Computed values

## H2 O6 P2 Zr1 (space group P-3m1, trigonal)
hybrid DFT (HSE06) results
calculated minimum vertical gap between the valence and conduction bands: 6.02 eV

## Ag2HgSeBr2 (space group Cmc21)
r2SCAN+rVV10 results
average volume per atom: 26.5 Å³/atom